Simulation summary

According to r²SCAN, Pd_{i} in luzonite-type Ga0.75Al0.25As (chemically ordered alloy) has a net atomic charge of Pd from Bader analysis, defect charge state +1 of -0.19 e and a net atomic charge of Pd from Bader analysis, defect charge state 0 of -0.42 e.
At the r²SCAN level, Pd_{In} in indium nitride (InN) shows a net atomic charge of Pd from Bader analysis, defect charge state +3 of 0.56 e, a net atomic charge of Pd from Bader analysis, defect charge state +1 of 0.91 e and a net atomic charge of Pd from Bader analysis, defect charge state 0 of 0.82 e.
According to r²SCAN, Pd_{Zn} in zinc selenide (ZnSe) (remark: this charge state isn't settled) has a net atomic charge of Pd from Bader analysis, defect charge state +1 of 0.36 e.
According to r2SCAN+rVV10, Pd on Cd's site in Mg3CdTe4 (space group P-43m) (an ordered alloy) (remark: this charge state isn't settled) has a net atomic charge of Pd from Bader analysis, defect charge state +1 of 0.04 e and a net atomic charge of Pd from Bader analysis, defect charge state 0 of 0.04 e.
At the r²SCAN level, Pd_{i} in cubic SrTiO3 (space group Pm-3m, no. 221) (remark: this charge state isn't settled) shows a net atomic charge of Pd from Bader analysis, defect charge state +4 of 0.93 e.